Simulation summary

At the HSEsol level, the Ti-Al compound Ti2Al [P-62m] shows a volume of 16.2 A^3/atom. At the TM level, the Rh-Ni-Ag compound RhNi2Ag3 [P4/mmm] shows a net magnetization of 0.25 μB/atom. At the r²SCAN level, the V-Mn-Zn-Cd compound V3Mn6ZnCd2 [Cmmm] (remark: doubtful) shows a volume of 15.4 A^3/atom. At the GGA-PBEsol level, monoclinic Cu2SiS3 (shear strain of +3.6% between the [010] and [100] directions) shows an E(ε) − E(0) of 2.941 meV atom⁻¹ and a shear stress of 1.532 GPa. According to PBEsol+DMFT, the Ru-Pt compound Ru2Pt [P-6m2] has a computed energy band gap of 0.00 eV. At the MACE-MPA-0 (machine-learned potential) level, zirconium titanium lead arsenide (Zr2Ti2PbAs) [I4mm] shows an elastic stiffness coefficient c44 of 62.84 GPa, a Voigt-Reuss-Hill Poisson ratio ν_VRH of 0.312, a longitudinal acoustic velocity (polycrystalline average) of 4.970 km/s, a shear sound speed (polycrystalline) of 2.597 km/s and a θD from the mean sound velocity of 320.3 K. At the HISS level, Ti3VC2Si2 [Pmm2] shows an average DOS within approximately ±0.2 eV of the Fermi level of 0.322 states/eV per atom. According to GGA-PBEsol, Cs2Sr2PAs [P4mm] has a lowest zone-center optical phonon frequency (negative if imaginary) of 32.22 1/cm.